Simulation summary

Ta7Se12 (C2/m) was studied in HISS, where its density of states within about 0.4 eV of the Fermi level equals 0.319 states/eV per atom.
Within PBEsol, spinel ZnAl2Se4 is found to have an energy of formation of -0.81 eV/atom.
Within HSE06, Zr9Mo3PdRh5 (P312) (far pair) (remark: doubtful: it includes the strain energy of another functional's geometry) is found to have an interaction energy of the pair (negative for attraction) of -0.209 eV.
Within vdW-DF, the (110) SnSiGe2 surface (Imm2) (3.9 Å film, hydrogen-capped) is found to have a calculated band gap of 3.01 eV.
The V_{B}⁰ defect (site 1 of 3) in ScNbB3 (Cmcm) (50-atom cell, from the pure elements) was studied in SevenNet-0 (machine-learned potential), where its defect formation energy equals 2.06 eV.
A (001) film of Y5Ir2 (about 7 Å thick, with Cu for the outermost Ir) was studied in r²SCAN, where its density of states within about 0.2 eV of the Fermi level equals 1.162 states/eV per atom.
Within PBEsol, the (001) surface of Zr6N2O (Pnnm) (19.5 Å film) is found to have a surface energy of 2.32 J/m2.
The C_{Se} defect in Ti5Se4 (I4/m) (1 in 12) was studied in r²SCAN, where its density of states within about 0.4 eV of the Fermi level equals 0.765 states/eV per atom.
SrSiAs2 (I-42d) was studied in r²SCAN, where its mean electron mass equals 0.39 m_e.
Within r²SCAN, a neutral Ge vacancy in Y3GeC (Cmcm) (30-atom cell) is found to have a mean outward shift of the defect site's first shell of neighbours of 0.035 Å and a largest shift of a host atom of 0.193 Å.
Within PBEsol, the Si_{Al} defect (site 6 of 6) in GaAl6P2As5 (R3m) (1 in 18) (remark: doubtful) is found to have a net spin moment of the cell of 0.405 μB and a largest spin moment on one atom of 0.054 μB.
Within HSE06, Si substituting for In (site 8 of 8) in Mg2In4Ga (P1) (1 in 16) is found to have a density of states within about 0.4 eV of the Fermi level of 0.366 states/eV per atom.